First-principles data

Formula; Symmetry; Case; Theory; Strain-induced change in total energy [meV atom⁻¹]; Average in-plane stress (tensile positive) [GPa]
rhombohedral SbI3; R-3; +1% biaxial strain in the (0001) plane; PET-OMat-S+D3(BJ) (machine-learned potential); 0.717; 0.261